Calculated properties

formula	symmetry	case	theory	remark	result
Er2HfS5	Pnma, No. 62	self-localized hole	r2SCAN	no self-trapped carrier was found	trapping energy 0.00 eV
Na2CaP2O7 (001)	P-1, No. 2	terminated by NaO over O	r2SCAN	-	surface energy 0.53 J/m²
α-ZnP2O6	-	Zn vacancy, in the growth that favours it most	r2SCAN with HSE06 band edges	-	formation energy with Fermi level in mid gap 0.65 eV
HoFe2Ge2 (001)	I4/mmm, No. 139	terminated by a half layer of Ho over Ge	r2SCAN	-	outer atoms move out from slab middle (Ho) -0.38 Å
Yb(H2PO2)3	C2/m, No. 12	-	r2SCAN+rVV10	-	exfoliation energy 20.1 meV/Å²; exfoliation energy 42 meV/atom; layer ionisation energy 5.96 eV
trirutile MgTa2O6 (101)	-	terminated by O over a half layer of Mg and O, from the bulk band edges	r2SCAN	-	electron affinity 3.45 eV
GaGeTe3	Cmc2_1, No. 36	-	r2SCAN+rVV10	-	exfoliation energy 18.5 meV/Å²; exfoliation energy 52 meV/atom; layer states at Fermi level 0.49 per eV per atom; layer work function 5.16 eV; layer thickness between outermost nuclei 8.03 Å
Y4Al2O9	P21/c	Mg on Y's site, site 4e at 0.34 0.13 0.94, in the growth that favours it most	r2SCAN with HSE06 band edges	further charges may be stable	formation energy with Fermi level in mid gap 0.71 eV
2H-WS2	P63/mmc	N on S's site next to a vacancy of W	HSE06	N_S–v_W(-3) may not be converged; shallow levels aren't counted	lowest stable charge -3 e
ordered ZnTe0.5Se0.5	Cm, No. 8	neutral Zn vacancy, site 2a at 0.24 0 0.75, Zn-rich	r2SCAN+rVV10	-	formation energy 2.65 eV
SrGa2Se4 (010)	Cccm, No. 66	terminated by a half layer of Sr over Se, from the bulk band edges	r2SCAN+rVV10	-	ionization potential 4.40 eV
Ni5Sb2 (100)	C2/m, No. 12	terminated by a half layer of Ni over NiSb, NiSb, 2 Ni and 2 Ni	r2SCAN	-	tensile surface stress averaged over directions 2.1 N/m